First-principles data

Crystal & Symmetry & Theory & Theoretical band gap [eV] \\
\hline
Rb2PaCl6 & P-3m1 & hybrid DFT (HSE06) & 3.38 \\